DFT results

r2SCAN+rVV10 predicts that a surface N atom (bonded to 2 H and Si, and to Ru of the adsorbate; donating an H bond to N; 0.1 Å above the adsorbate-free surface's top heavy atom) beside the adsorbed product of the step Ru(dmbd)(CO)3 → Ru(dmbd)(CO)2* + CO (dmbd = 2,3-dimethylbutadiene) on β-Si3N4(0001) (6.0 NH2/nm², 6.0 NH/nm²) (adsorbate coverage of 0.67 per nm²) (remark: the product may have lower forms) has a bond length N-H of 1.02 Å, a bond length N-Si of 1.78 Å, a bond length N-Ru (to the adsorbate) of 2.30 Å and a hydrogen-bond length from H to its acceptor (donated to N) of 2.17 Å.
r2SCAN+rVV10 predicts that an N atom (in C10H26HfN3; bonded to H, C and Hf; accepting an H bond from O) of the adsorbed product of the step O-Hf(NEt2)3* → O-Hf(NHEt)(NEt2)2* + CH2=CH2 (earlier: Hf(NEt2)4 binds at O-H and loses NEt2 as HNEt2) on (101) face of alpha-cristobalite SiO2 carrying 4.9 hydroxyls per square nanometre as single silanols (adsorbate coverage of 0.61 per nm²) (remark: the product may have lower forms) has a bond length N-H of 1.02 Å, a bond length N-C of 1.47 Å, a bond length N-Hf of 2.11 Å, a hydrogen-bond length from H to its acceptor (accepted from O) of 1.65 Å and a height above the adsorbate-free surface's top heavy atom of 1.6 Å.
r2SCAN+rVV10 predicts that a surface N atom (bonded to H and 3 Ti; level with the surface's top heavy atom; one of 12 alike) of TiN(111), with a full layer of NH in the places of the next N (remark: an idealized termination) has a bond length N-H of 1.02 Å and a bond length N-Ti of 2.03 Å.
r2SCAN+rVV10 gives a surface N atom (bonded to 2 H and Si, and to Mo of the adsorbate; 0.1 Å below the adsorbate-free surface's top heavy atom; N-Si 1.80 Å, N-adsorbate Mo 2.35 Å) beside intact adsorbed MoO2Cl2 on Si(100)-(2×1) with every dimer capped by one NH2 and one H, the NH2 groups aligned on one side of the row (adsorbate coverage of 0.85 per nm²) (remark: at best metastable, as a reacted form is lower) a bond length N-H of 1.02 Å.
r2SCAN+rVV10 gives an N atom (bonded to H and 2 Si) of intact adsorbed SiMe3(NHSiMe3) on clean C54 TiSi2(001) surface (adsorbate coverage of 0.64 per nm²) (remark: the thin slab distorts; the surface is metastable, as it has a lower form; a bond of the surface opens) a bond length N-H of 1.02 Å, a bond length N-Si of 1.73 Å and a height above the adsorbate-free surface's top heavy atom of 4.2 Å.
r2SCAN+rVV10 gives an N atom (bonded to 2 H and C, and to Al of the surface) of intact adsorbed aniline on bare NiAl(110) surface (adsorbate coverage of 1.08 per nm²) a bond length N-H of 1.02 Å, a bond length N-C of 1.43 Å, a bond length N-Al (to the surface) of 2.16 Å and a height above the adsorbate-free surface's top heavy atom of 2.3 Å.
r2SCAN+rVV10 predicts that an N atom (bonded to 3 H, and to Mo of the surface) of intact adsorbed NH3 on Mo(110) (clean surface) (adsorbate coverage of 0.89 per nm²) has a bond length N-H of 1.02 Å, a bond length N-Mo (to the surface) of 2.29 Å and a height above the adsorbate-free surface's top heavy atom of 2.4 Å.
r2SCAN+rVV10 predicts that an N atom (bonded to 3 H, and to Al of the surface) of intact adsorbed NH3 on F-terminated amorphous Al2O3 (7.2 F nm⁻²) (adsorbate coverage of 0.90 per nm²) (remark: one small patch, and a learned potential made the glass; the surface is metastable, as it has a lower form; a bond of the surface opens) has a bond length N-H of 1.02 Å, a bond length N-Al (to the surface) of 2.00 Å and a height above the adsorbate-free surface's top heavy atom of 0.3 Å.
r2SCAN+rVV10 gives an N atom (bonded to H, and to Al and 2 Ru of the surface) of intact adsorbed NH on bare RuAl(110) surface (adsorbate coverage of 1.00 per nm²) a bond length N-H of 1.02 Å, a bond length N-Al (to the surface) of 1.87 Å, a bond length N-Ru (to the surface) of 2.02 Å and a height above the adsorbate-free surface's top heavy atom of 1.2 Å.
r2SCAN+rVV10 gives a surface N atom (bonded to H and 2 Hf, and to Hf of the adsorbate; 0.1 Å below the adsorbate-free surface's top heavy atom) beside the adsorbed product of the step N-H* + Hf(NMe2)4 → N-Hf(NMe2)3* + HNMe2 on aminated m-HfO2(001) with 3.8 bridging NH2/nm² and 3.8 bridging OH/nm² (adsorbate coverage of 0.95 per nm²) (remark: the surface is metastable, as it has a lower form; the product may have lower forms) a bond length N-H of 1.02 Å, a shortest bond length N-Hf of 2.17 Å, a longest bond length N-Hf of 2.23 Å and a bond length N-Hf (to the adsorbate) of 2.10 Å.
r2SCAN+rVV10 gives an N atom (in H3N2; bonded to 2 H and N, and to Ru of the surface) of the adsorbed product of the step N2H4 → NHNH2* + H* (N2H4 dissociates at a bond to H) on Ru(0001) (clean surface) (adsorbate coverage of 0.99 per nm²) (remark: the product may have lower forms) a bond length N-H of 1.02 Å, a bond length N-N of 1.45 Å, a bond length N-Ru (to the surface) of 2.17 Å and a height above the adsorbate-free surface's top heavy atom of 2.1 Å.